crystal	space group	case	functional	remark	surface energy [J/m2]
MgGeN2 (magnesium germanium nitride)	P3m1, no. 156	(11-20) face, thickness t = 9.7 Å	PBE+D3	doubtful: it includes the strain energy of another functional's geometry	1.37
GeSi2C2Sn	Cm, no. 8	(010) face, thickness t = 6.9 Å	PBE	-	1.20